DFT results

Q: What does PET-OMat-S (machine-learned potential) give for In7GaAsSb7 (Cm)?
A: The bulk modulus B_0 is 38 GPa.

Task: estimate the rev-vdW-DF2 result for GeC (P63/mmc).
Answer: lattice parameter a 3.233 Å, c lattice constant 7.174 Å, calculated density 4.328 g/cm^3 and mean nearest-neighbor separation 1.867 Å